Calculated properties

* diffusion of the Al self-interstitial along the metastable form of the Σ5 (310)[001] symmetric tilt grain boundary in θ-CuAl2: r2SCAN (remark: not checked against measurements; metastable, as the host can rebuild around the defect; the defect's lowest form includes an antisite, and might come apart) energy change on moving the defect from bulk CuAl2 to the boundary (negative if energetically favourable) -1.33 eV